Computed values

Compound & Symmetry & Theory & Result \\
\hline
ZrNiRhIn & F4̄3m, #216 & DFT-r2SCAN & 5s-projected electron count per In site in the occupied bands 1.1; centre of gravity of the occupied In 5s states with respect to the Fermi energy -6.75 eV; 5p-projected electron count per In site in the occupied bands 2.5; centre of gravity of the occupied In 5p states with respect to the Fermi energy -3.25 eV \\
Ba₂Zn₂P₂O & C2/m, #12 & DFT-r2SCAN & 2p-projected electron count per O site in the occupied bands 5.3; occupied O 2p band centre relative to the VBM -3.34 eV \\
Fe₂Pd₈As & C2/m, #12 & DFT-r2SCAN & 4p-projected electron count per As site in the occupied bands 3.4; centre of gravity of the occupied As 4p states with respect to the Fermi energy -4.77 eV \\
KCu₂VSe₄ & Ama2, #40 & DFT-r2SCAN & 4p-projected electron count per Se site in the occupied bands 4.7; occupied Se 4p band centre relative to the VBM -3.02 eV \\
InPS4 & C2221 & r2SCAN+rVV10 & 5s-projected electron count per In site in the occupied bands 1.0; occupied In 5s band centre relative to the VBM -6.22 eV; 5p-projected electron count per In site in the occupied bands 1.5; 3p-projected electron count per P site in the occupied bands 2.8; 3p-projected electron count per S site in the occupied bands 4.5; occupied S 3p band centre relative to the VBM -2.43 eV \\
TaPCl₁₀ & P1̄, #2 & r2SCAN+rVV10 & 5d-projected electron count per Ta site in the occupied bands 3.2; 3p-projected electron count per P site in the occupied bands 2.5; 3p-projected electron count per Cl site in the occupied bands 5.3; occupied Cl 3p band centre relative to the VBM -2.23 eV \\
La2Rh3Ga5 & Ibam & DFT-r2SCAN & 5d-projected electron count per La site in the occupied bands 2.1; centre of gravity of the occupied La 5d states with respect to the Fermi energy -2.48 eV; 4f-projected electron count per La site in the occupied bands 0.2; centre of gravity of the occupied La 4f states with respect to the Fermi energy -1.68 eV; 4d-projected electron count per Rh site in the occupied bands 8.3; centre of gravity of the occupied Rh 4d states with respect to the Fermi energy -2.38 eV \\
AgCuSe4 & P2/c & DFT-r2SCAN & 4d-projected electron count per Ag site in the occupied bands 9.8; centre of gravity of the occupied Ag 4d states with respect to the Fermi energy -3.96 eV; 3d-projected electron count per Cu site in the occupied bands 9.5; centre of gravity of the occupied Cu 3d states with respect to the Fermi energy -3.45 eV; 4p-projected electron count per Se site in the occupied bands 4.3; centre of gravity of the occupied Se 4p states with respect to the Fermi energy -3.45 eV \\
TlAgFe2Cl8 & R-3 & r2SCAN+U+rVV10 & 6s-projected electron count per Tl site in the occupied bands 2.0; occupied Tl 6s band centre relative to the VBM -3.51 eV; 6p-projected electron count per Tl site in the occupied bands 0.7; 4d-projected electron count per Ag site in the occupied bands 9.9; occupied Ag 4d band centre relative to the VBM -1.54 eV; 3d-projected electron count per Fe site in the occupied bands 5.8 \\
La₂Ir₃Ga & R3̄m, #166 & DFT-r2SCAN & 5d-projected electron count per La site in the occupied bands 2.2; centre of gravity of the occupied La 5d states with respect to the Fermi energy -3.03 eV; 4f-projected electron count per La site in the occupied bands 0.3; centre of gravity of the occupied La 4f states with respect to the Fermi energy -2.11 eV; 5d-projected electron count per Ir site in the occupied bands 8.0; centre of gravity of the occupied Ir 5d states with respect to the Fermi energy -2.61 eV \\
MgAuO₂ & P1̄, #2 & DFT-r2SCAN & 5d-projected electron count per Au site in the occupied bands 9.1; occupied Au 5d band centre relative to the VBM -3.64 eV; 2p-projected electron count per O site in the occupied bands 5.2; occupied O 2p band centre relative to the VBM -3.66 eV \\
Nb₂Pd₉Cu & P4/mmm, #123 & DFT-r2SCAN & 4d-projected electron count per Nb site in the occupied bands 3.9; centre of gravity of the occupied Nb 4d states with respect to the Fermi energy -3.46 eV; 4d-projected electron count per Pd site in the occupied bands 9.2; centre of gravity of the occupied Pd 4d states with respect to the Fermi energy -3.33 eV; 3d-projected electron count per Cu site in the occupied bands 9.8; centre of gravity of the occupied Cu 3d states with respect to the Fermi energy -1.84 eV \\
Cu6SnWSe8 & F-43m & DFT-r2SCAN & 3d-projected electron count per Cu site in the occupied bands 9.7; occupied Cu 3d band centre relative to the VBM -2.36 eV; 5s-projected electron count per Sn site in the occupied bands 1.3; occupied Sn 5s band centre relative to the VBM -8.28 eV; 5p-projected electron count per Sn site in the occupied bands 2.0; 5d-projected electron count per W site in the occupied bands 5.0 \\
ThBe₁₃ & Fm3̄c, #226 & DFT-r2SCAN & 6d-projected electron count per Th site in the occupied bands 2.8; centre of gravity of the occupied Th 6d states with respect to the Fermi energy -2.75 eV; 5f-projected electron count per Th site in the occupied bands 0.4; centre of gravity of the occupied Th 5f states with respect to the Fermi energy -2.03 eV \\
LaGdZn₆Si₃ & P6̄, #174 & DFT-r2SCAN & 4f-projected electron count per Gd site in the occupied bands 7.1; centre of gravity of the occupied Gd 4f states with respect to the Fermi energy -5.79 eV; 3d-projected electron count per Zn site in the occupied bands 9.9; centre of gravity of the occupied Zn 3d states with respect to the Fermi energy -8.09 eV; 3p-projected electron count per Si site in the occupied bands 3.7; centre of gravity of the occupied Si 3p states with respect to the Fermi energy -3.42 eV \\
InGaS3 & P61 & DFT-r2SCAN & 5s-projected electron count per In site in the occupied bands 0.9; occupied In 5s band centre relative to the VBM -5.48 eV; 5p-projected electron count per In site in the occupied bands 1.5; 4s-projected electron count per Ga site in the occupied bands 0.9; occupied Ga 4s band centre relative to the VBM -7.13 eV; 4p-projected electron count per Ga site in the occupied bands 1.7 \\
Sr₃MgAu₃ & C2/m, #12 & DFT-r2SCAN & 5d-projected electron count per Au site in the occupied bands 9.9; centre of gravity of the occupied Au 5d states with respect to the Fermi energy -4.79 eV \\
Cs₂CuAs & Cmcm, #63 & r2SCAN+rVV10 & 5p-projected electron count per Cs site in the occupied bands 5.9; occupied Cs 5p band centre relative to the VBM -10.04 eV; 3d-projected electron count per Cu site in the occupied bands 9.8; occupied Cu 3d band centre relative to the VBM -2.11 eV; 4s-projected electron count per As site in the occupied bands 1.7; occupied As 4s band centre relative to the VBM -9.85 eV \\
MgIn₆Bi₂ & C2/c, #15 & r2SCAN+rVV10 & 6p-projected electron count per Bi site in the occupied bands 3.4; centre of gravity of the occupied Bi 6p states with respect to the Fermi energy -2.68 eV \\
Tl₃SbSe₃ & P2₁3, #198 & r2SCAN+rVV10 & 6s-projected electron count per Tl site in the occupied bands 1.8; occupied Tl 6s band centre relative to the VBM -4.64 eV; 6p-projected electron count per Tl site in the occupied bands 1.1; 5s-projected electron count per Sb site in the occupied bands 1.8; occupied Sb 5s band centre relative to the VBM -8.67 eV; 5p-projected electron count per Sb site in the occupied bands 2.6 \\
Na₃B₆O₁₀Br & Pnma, #62 & DFT-r2SCAN & 2p-projected electron count per B site in the occupied bands 1.1; occupied B 2p band centre relative to the VBM -5.79 eV; 2p-projected electron count per O site in the occupied bands 4.9; occupied O 2p band centre relative to the VBM -3.70 eV; 4p-projected electron count per Br site in the occupied bands 5.7; occupied Br 4p band centre relative to the VBM -0.28 eV \\
HgBr & I4/mmm & r2SCAN+rVV10 & 5d-projected electron count per Hg site in the occupied bands 9.9; occupied Hg 5d band centre relative to the VBM -5.57 eV; 4p-projected electron count per Br site in the occupied bands 5.6; occupied Br 4p band centre relative to the VBM -1.95 eV \\
RhPd₄Pt₄ & I4/mmm, #139 & DFT-r2SCAN & 4d-projected electron count per Rh site in the occupied bands 8.1; centre of gravity of the occupied Rh 4d states with respect to the Fermi energy -2.71 eV; 4d-projected electron count per Pd site in the occupied bands 9.2; centre of gravity of the occupied Pd 4d states with respect to the Fermi energy -2.90 eV; 5d-projected electron count per Pt site in the occupied bands 8.9; centre of gravity of the occupied Pt 5d states with respect to the Fermi energy -3.29 eV \\
WNi₁₄Ge & P4/mmm, #123 & DFT-r2SCAN & 5d-projected electron count per W site in the occupied bands 5.0; centre of gravity of the occupied W 5d states with respect to the Fermi energy -3.80 eV; 3d-projected electron count per Ni site in the occupied bands 8.8; centre of gravity of the occupied Ni 3d states with respect to the Fermi energy -2.25 eV; 4s-projected electron count per Ge site in the occupied bands 1.5; centre of gravity of the occupied Ge 4s states with respect to the Fermi energy -10.24 eV \\
C₄H₈ClF₂NO₂ & P2₁/c, #14 & r2SCAN+rVV10 & 2p-projected electron count per C site in the occupied bands 2.3; occupied C 2p band centre relative to the VBM -5.51 eV; 1s-projected electron count per H site in the occupied bands 0.5; occupied H 1s band centre relative to the VBM -5.74 eV; 2p-projected electron count per O site in the occupied bands 4.6; occupied O 2p band centre relative to the VBM -3.68 eV \\
Dy₅Au₂Bi & I4/mcm, #140 & DFT-r2SCAN & 5d-projected electron count per Dy site in the occupied bands 2.1; centre of gravity of the occupied Dy 5d states with respect to the Fermi energy -1.87 eV; 5d-projected electron count per Au site in the occupied bands 9.5; centre of gravity of the occupied Au 5d states with respect to the Fermi energy -5.20 eV; 6s-projected electron count per Bi site in the occupied bands 1.6; centre of gravity of the occupied Bi 6s states with respect to the Fermi energy -11.32 eV \\
LaFeAs₂ & Pmma, #51 & DFT-r2SCAN & 5d-projected electron count per La site in the occupied bands 2.1; 4f-projected electron count per La site in the occupied bands 0.2; centre of gravity of the occupied La 4f states with respect to the Fermi energy -2.08 eV; 3d-projected electron count per Fe site in the occupied bands 6.7; centre of gravity of the occupied Fe 3d states with respect to the Fermi energy -3.04 eV; 4s-projected electron count per As site in the occupied bands 1.6 \\
LaFeC₂ & Cc, #9 & DFT-r2SCAN & 2p-projected electron count per C site in the occupied bands 3.2; centre of gravity of the occupied C 2p states with respect to the Fermi energy -4.74 eV \\
Cs₂RbSb₂Br₉ & P3̄m1, #164 & r2SCAN+rVV10 & 5p-projected electron count per Sb site in the occupied bands 2.2; 4p-projected electron count per Br site in the occupied bands 5.5; occupied Br 4p band centre relative to the VBM -2.41 eV \\
CdPa2O6 & Immm & DFT-r2SCAN & 4d-projected electron count per Cd site in the occupied bands 10; occupied Cd 4d band centre relative to the VBM -6.29 eV; 6d-projected electron count per Pa site in the occupied bands 1.5; occupied Pa 6d band centre relative to the VBM -3.44 eV; 5f-projected electron count per Pa site in the occupied bands 1.5; occupied Pa 5f band centre relative to the VBM -1.83 eV \\
C₁₅H₁₅BF₄N₂ & P2₁, #4 & r2SCAN+rVV10 & 2p-projected electron count per N site in the occupied bands 3.2; occupied N 2p band centre relative to the VBM -5.23 eV; 2p-projected electron count per F site in the occupied bands 5.6; occupied F 2p band centre relative to the VBM -4.12 eV \\
Sc4Hf2Sn3N3 & C2/c & DFT-r2SCAN & 3d-projected electron count per Sc site in the occupied bands 1.8; centre of gravity of the occupied Sc 3d states with respect to the Fermi energy -2.70 eV; 5d-projected electron count per Hf site in the occupied bands 2.8; centre of gravity of the occupied Hf 5d states with respect to the Fermi energy -3.21 eV; 5s-projected electron count per Sn site in the occupied bands 1.4; centre of gravity of the occupied Sn 5s states with respect to the Fermi energy -7.76 eV \\